Simulation summary

crystal  space group  case  functional  remark  result  lab value
Al$_2$SeSCl$_2$  Pm, monoclinic  under uniaxial strain of -2.4% in the [010] direction  r2SCAN+D3(BJ)  -  strong-absorption onset (α = 10 μm⁻¹) 5.045 eV; optical reflectance for 589 nm light 12.29 %; refractive index at 589 nm 2.080; imaginary part of the refractive index at 589 nm 0.000; refractive index at 193 nm 2.813; imaginary part of the refractive index at 193 nm 1.562  -
CH$_6$N$_3$O$_4$Re  P-1, triclinic  at 2 gigapascals  DD-RSH-CAM+SOC  -  strong-absorption onset (α = 10 μm⁻¹) 6.970 eV; optical reflectance for 589 nm light 7.586 %; refractive index at 589 nm 1.760; imaginary part of the refractive index at 589 nm 0.000; refractive index at 193 nm 2.148; imaginary part of the refractive index at 193 nm 0.006  -
Nb$_2$SrO$_6$  P-31m, trigonal  -  M06-SX  -  strong-absorption onset (α = 10 μm⁻¹) 6.141 eV; optical reflectance for 589 nm light 11.07 %; refractive index at 589 nm 1.997; imaginary part of the refractive index at 589 nm 0.000; refractive index at 193 nm 3.226; imaginary part of the refractive index at 193 nm 0.697  -
GaInAg$_2$S$_4$  I-42m, tetragonal  -  DFT (r2SCAN)  -  strong-absorption onset (α = 10 μm⁻¹) 2.773 eV; optical reflectance for 589 nm light 21.40 %; refractive index at 589 nm 2.693; imaginary part of the refractive index at 589 nm 0.259; refractive index at 193 nm 2.524; imaginary part of the refractive index at 193 nm 1.515  -
orthorhombic SiS$_2$  -  (010)-plane biaxial strain: -4.5%, cell clamped out of plane  rev-vdW-DF2  doubtful: it relaxed to a cell whose proportions differ from the given one's by over 8%  strong-absorption onset (α = 10 μm⁻¹) 3.732 eV; optical reflectance for 589 nm light 18.42 %; refractive index at 589 nm 2.504; imaginary part of the refractive index at 589 nm 0.000; refractive index at 193 nm 2.735; imaginary part of the refractive index at 193 nm 1.839  -
chalcopyrite AlCuS$_2$  -  (110) biaxial strain, ε = +1%  hybrid DFT (HSE06)  -  strong-absorption onset (α = 10 μm⁻¹) 4.125 eV; optical reflectance for 589 nm light 17.81 %; refractive index at 589 nm 2.460; imaginary part of the refractive index at 589 nm 0.000; refractive index at 193 nm 2.337; imaginary part of the refractive index at 193 nm 0.984  unstrained AlCuS2 (chalcopyrite, I-42d): refractive index = 2.4
GaAu$_2$AsSe$_4$  I-4, tetragonal  -  LAK  -  strong-absorption onset (α = 10 μm⁻¹) 1.268 eV; optical reflectance for 589 nm light 40.38 %; refractive index at 589 nm 2.997; imaginary part of the refractive index at 589 nm 2.033; refractive index at 193 nm 2.043; imaginary part of the refractive index at 193 nm 1.744  -
Ga$_5$H$_9$  I4mm, tetragonal  -  r2SCAN+D3(BJ)  -  strong-absorption onset (α = 10 μm⁻¹) 3.261 eV; optical reflectance for 589 nm light 14.62 %; refractive index at 589 nm 2.238; imaginary part of the refractive index at 589 nm 0.000; refractive index at 193 nm 1.626; imaginary part of the refractive index at 193 nm 1.249  -
AlGaSbAs  Pmm2, orthorhombic  -  DFT (PBEsol)  -  strong-absorption onset (α = 10 μm⁻¹) 1.640 eV; optical reflectance for 589 nm light 40.56 %; refractive index at 589 nm 4.212; imaginary part of the refractive index at 589 nm 1.086; refractive index at 193 nm 0.839; imaginary part of the refractive index at 193 nm 2.383  -
YGa$_2$ScN$_4$  Pmm2, orthorhombic  -  MVS  -  strong-absorption onset (α = 10 μm⁻¹) 3.678 eV; optical reflectance for 589 nm light 19.11 %; refractive index at 589 nm 2.554; imaginary part of the refractive index at 589 nm 0.000; refractive index at 193 nm 2.080; imaginary part of the refractive index at 193 nm 1.581  -
CaLa2TiO6  R-3  on the lattice of CaLa2ZrO6  DFT (PBEsol)  -  strong-absorption onset (α = 10 μm⁻¹) 3.395 eV; optical reflectance for 589 nm light 17.49 %; refractive index at 589 nm 2.438; imaginary part of the refractive index at 589 nm 0.000; refractive index at 193 nm 2.383; imaginary part of the refractive index at 193 nm 1.147  -
SnHgAu$_2$S$_2$Te$_2$  Fmm2, orthorhombic  -  DFT (r2SCAN)  -  strong-absorption onset (α = 10 μm⁻¹) 1.022 eV; optical reflectance for 589 nm light 32.17 %; refractive index at 589 nm 3.015; imaginary part of the refractive index at 589 nm 1.288; refractive index at 193 nm 1.668; imaginary part of the refractive index at 193 nm 1.875  -
AgCuZnSiSe4  I-4  -  DFT (r2SCAN)  -  strong-absorption onset (α = 10 μm⁻¹) 2.110 eV; optical reflectance for 589 nm light 26.73 %; refractive index at 589 nm 3.062; imaginary part of the refractive index at 589 nm 0.465; refractive index at 193 nm 2.289; imaginary part of the refractive index at 193 nm 1.749  -
Pb$_3$CdSSe$_3$  Immm, orthorhombic  ordered Imm2 structure with 42% unlike-atom pairs  DFT (r2SCAN)  -  strong-absorption onset (α = 10 μm⁻¹) 1.815 eV; optical reflectance for 589 nm light 45.94 %; refractive index at 589 nm 4.918; imaginary part of the refractive index at 589 nm 1.168; imaginary part of the refractive index at 193 nm 1.402  -
AlInZn$_3$Se$_6$  R3, rhombohedral  (0001) biaxial strain, ε = +1.5%  DFT (PBEsol)  -  strong-absorption onset (α = 10 μm⁻¹) 2.719 eV; optical reflectance for 589 nm light 26.50 %; refractive index at 589 nm 3.107; imaginary part of the refractive index at 589 nm 0.205; refractive index at 193 nm 1.963; imaginary part of the refractive index at 193 nm 2.300  -
Cu$_2$BeGeS$_4$  I-4, tetragonal  -  evGW@r2SCAN  -  strong-absorption onset (α = 10 μm⁻¹) 2.993 eV; optical reflectance for 589 nm light 22.76 %; refractive index at 589 nm 2.825; imaginary part of the refractive index at 589 nm 0.000; refractive index at 193 nm 2.884; imaginary part of the refractive index at 193 nm 1.448  -
Zn$_2$Cd$_2$MgO$_5$  I-4m2, tetragonal  -  DFT (r2SCAN)  -  strong-absorption onset (α = 10 μm⁻¹) 2.585 eV; optical reflectance for 589 nm light 13.01 %; refractive index at 589 nm 2.047; imaginary part of the refractive index at 589 nm 0.359; refractive index at 193 nm 1.916; imaginary part of the refractive index at 193 nm 0.568  -
Pb2SnZnSe4  Pm  on the lattice of Pb2SnZnS4  hybrid DFT (HSE06)  -  strong-absorption onset (α = 10 μm⁻¹) 2.267 eV; optical reflectance for 589 nm light 31.93 %; refractive index at 589 nm 3.578; imaginary part of the refractive index at 589 nm 0.256; refractive index at 193 nm 1.544; imaginary part of the refractive index at 193 nm 2.107  -
Hg$_4$Se$_3$S  P-1, triclinic  -  HSE12  -  strong-absorption onset (α = 10 μm⁻¹) 3.386 eV; refractive index at 589 nm 2.914; imaginary part of the refractive index at 589 nm 0.000; refractive index at 193 nm 1.696; imaginary part of the refractive index at 193 nm 2.502  -
Nb$_3$Ba$_4$LiO$_{12}$  Im-3m, cubic  -  mBJ  -  strong-absorption onset (α = 10 μm⁻¹) 3.641 eV; optical reflectance for 589 nm light 14.72 %; refractive index at 589 nm 2.245; imaginary part of the refractive index at 589 nm 0.000; refractive index at 193 nm 1.442; imaginary part of the refractive index at 193 nm 0.746  -
Hg2GeSe4  I-42m  -  SCAN0  -  strong-absorption onset (α = 10 μm⁻¹) 2.953 eV; optical reflectance for 589 nm light 25.19 %; refractive index at 589 nm 3.005; imaginary part of the refractive index at 589 nm 0.164; refractive index at 193 nm 2.330; imaginary part of the refractive index at 193 nm 1.411  -
Pt$_3$Ti$_3$GeSi$_2$  Imm2, orthorhombic  -  HLE17  -  strong-absorption onset (α = 10 μm⁻¹) 1.551 eV; optical reflectance for 589 nm light 64.13 %; refractive index at 589 nm 3.849; imaginary part of the refractive index at 589 nm 4.406; refractive index at 193 nm 1.462; imaginary part of the refractive index at 193 nm 2.720  -
Pb$_5$Ba$_3$O$_8$  I4mm, tetragonal  -  DD-r2SCANH  -  strong-absorption onset (α = 10 μm⁻¹) 3.412 eV; optical reflectance for 589 nm light 17.37 %; refractive index at 589 nm 2.429; imaginary part of the refractive index at 589 nm 0.000; refractive index at 193 nm 2.101; imaginary part of the refractive index at 193 nm 1.546  -
HgN$_4$H$_8$Cl$_2$  C2/m, monoclinic  lattice fixed to that of ZnN$_4$H$_8$Cl$_2$  DD-r2SCANH  -  strong-absorption onset (α = 10 μm⁻¹) 6.981 eV; optical reflectance for 589 nm light 7.490 %; refractive index at 589 nm 1.754; imaginary part of the refractive index at 589 nm 0.000; refractive index at 193 nm 2.074; imaginary part of the refractive index at 193 nm 0.052  -
InBiSb2S3Te3  Cm  Cm order with 67% unlike pairs  HSE06+D3(BJ)  -  strong-absorption onset (α = 10 μm⁻¹) 1.169 eV; optical reflectance for 589 nm light 52.15 %; refractive index at 589 nm 5.173; imaginary part of the refractive index at 589 nm 2.268; refractive index at 193 nm 1.221; imaginary part of the refractive index at 193 nm 1.693  -
ScLiK$_2$Br$_6$  P4/mbm, tetragonal  -  hybrid DFT (HSE06)  -  strong-absorption onset (α = 10 μm⁻¹) 4.130 eV; optical reflectance for 589 nm light 9.179 %; refractive index at 589 nm 1.869; imaginary part of the refractive index at 589 nm 0.000; refractive index at 193 nm 1.928; imaginary part of the refractive index at 193 nm 0.391  -
LiP$_3$O$_8$  C2/m, monoclinic  -  DD-r2SCANH  -  strong-absorption onset (α = 10 μm⁻¹) 10.67 eV; optical reflectance for 589 nm light 4.085 %; refractive index at 589 nm 1.507; imaginary part of the refractive index at 589 nm 0.000; refractive index at 193 nm 1.570; imaginary part of the refractive index at 193 nm 0.000  -
GaLiS$_2$  I-42d, tetragonal  -  DFT (r2SCAN)  -  strong-absorption onset (α = 10 μm⁻¹) 4.234 eV; optical reflectance for 589 nm light 15.87 %; refractive index at 589 nm 2.324; imaginary part of the refractive index at 589 nm 0.000; refractive index at 193 nm 2.603; imaginary part of the refractive index at 193 nm 1.588  -
N  Immm, orthorhombic  at 3 gigapascals  rev-vdW-DF2  -  strong-absorption onset (α = 10 μm⁻¹) 7.065 eV; optical reflectance for 589 nm light 5.115 %; refractive index at 589 nm 1.585; imaginary part of the refractive index at 589 nm 0.000; refractive index at 193 nm 1.904; imaginary part of the refractive index at 193 nm 0.000  N2 (solid) at ambient pressure: refractive index = 1.22 (4 K)
ZnSnMg$_2$O$_4$  P2/m, monoclinic  at 16 gigapascals  DFT (PBEsol)  -  strong-absorption onset (α = 10 μm⁻¹) 1.341 eV; optical reflectance for 589 nm light 22.17 %; refractive index at 589 nm 2.333; imaginary part of the refractive index at 589 nm 0.939; refractive index at 193 nm 2.061; imaginary part of the refractive index at 193 nm 1.070  -
perovskite TiCdO$_3$  Pnma, orthorhombic  under uniaxial strain of -0.8% in the [001] direction  hybrid DFT (HSE06)  -  strong-absorption onset (α = 10 μm⁻¹) 4.069 eV; optical reflectance for 589 nm light 17.49 %; refractive index at 589 nm 2.438; imaginary part of the refractive index at 589 nm 0.000; refractive index at 193 nm 1.748; imaginary part of the refractive index at 193 nm 1.124  -
Y$_2$Ba$_2$O$_5$  C2/m, monoclinic  -  DFT (PBEsol)  -  strong-absorption onset (α = 10 μm⁻¹) 4.428 eV; optical reflectance for 589 nm light 13.95 %; refractive index at 589 nm 2.192; imaginary part of the refractive index at 589 nm 0.000; refractive index at 193 nm 2.575; imaginary part of the refractive index at 193 nm 1.006  -